Calculations on monoclinic Ag1 Co1 F5 [C2/c] with r²SCAN+U+rVV10 yield a net magnetic moment of 0.00 μB/atom.
Calculations on orthorhombic O8 Rh3 W1 [Immm] with r²SCAN yield a density of 8.01 g/cm³, an energy above competing phases of 7 meV/atom, a cohesive energy of 5.30 eV/atom and a states at Fermi level of 0.13 per eV per atom.
With r²SCAN, we obtain for orthorhombic Cr1 Si3 [Fmmm] a net magnetic moment of 0.00 μB/atom.
Calculations on cubic N1 Sn1 Ti3 [Pm-3m] with r²SCAN yield a formation energy of -0.98 eV/atom.
With r²SCAN+rVV10, we obtain for rhombohedral Bi1 Fr1 Po2 [R-3m] a formation energy of -0.55 eV/atom.
With HSE06, we obtain for monoclinic Ag1 F4 N1 O1 [P2_1/c] a theoretical band gap of 4.01 eV.
With r²SCAN, we obtain for monoclinic sodium tetratungstate [C2/m] (spin polarisation off) a formation energy of -2.24 eV/atom. In experiments on Na2W4O13 (P-1), the formation enthalpy is -4157.6 kJ/mol, or -2.2679 eV/atom (298 K).
With r²SCAN, we obtain for Nd2PdPb [P42/mnm] a density of 8.59 g/cm³, an energy above competing phases of 137 meV/atom and a states at Fermi level of 0.87 per eV per atom.
With r²SCAN, we obtain for rhombohedral C3 Mn2 V2 [R-3m] a formation energy of -0.32 eV/atom.
With r²SCAN, we obtain for orthorhombic Ga2 Mn1 Si3 [Cmmm] a formation energy of -0.04 eV/atom.
Calculations on triclinic Mo1 O6 Si1 Sr1 [P-1] with r²SCAN yield a net magnetic moment of 0.00 μB/atom.
Calculations on a trigonal Al1 Cr2 Ru3(10-11) slab [P-3m1] with r²SCAN yield a surface energy of 2.79 J/m2.